Computed values

Calculations on an interstitial Ar atom (Ar_{i}) in ordered Mg0.5Zn0.5O (Pmc21) (ordered alloy) with r²SCAN (remark: the guest may have taken a host atom's site) yield a QTAIM charge of the Ar atom with the defect in the +2 charge state of -0.04 e.
With r²SCAN, we obtain for an interstitial Ar atom (Ar_{i}) in WO3 (tungsten trioxide) (P21/c) (remark: this charge state isn't settled) a QTAIM charge of the Ar atom with the defect in the +1 charge state of 0.07 e.
Calculations on an interstitial Ar atom (Ar_{i}) in orthorhombic yttrium fluoride with r²SCAN (remark: this charge state isn't settled) yield a QTAIM charge of the Ar atom with the defect in the +2 charge state of 0.03 e.